compound; system; theory; remark; parent-crystal ΔE vs. bulk monoclinic (P21/c) [meV per cation]
freestanding polar orthorhombic (Pmn2_1) HfO2 (101) slab with 4 cation layers; indexed with a = 3.4 Å, b = 5.1 Å, c = 3.8 Å, no adsorbates, positive and negative faces defined by the polarization of the unrelaxed slab; LDA on r²SCAN+rVV10 geometries; not checked against measurements; 101.0
a free-standing (001) film of 6 cation layers cut from polar orthorhombic (Pca21) Hf0.5Zr0.5O2; polar axis c, Hf and Zr in alternate planes, 1×2 cell, with 1 × (OH⁻ added on the positive face and H⁺ added on the negative face) per 53 Å² cell; PBEsol on r²SCAN+rVV10 geometries; not checked against measurements; 55.8
slab model of the cubic ZrO2 (110) surface (Fm-3m, free-standing, 12 cation layers); clean surface, symmetry-constrained; r²SCAN on r²SCAN+rVV10 geometries; not checked against measurements; 167.6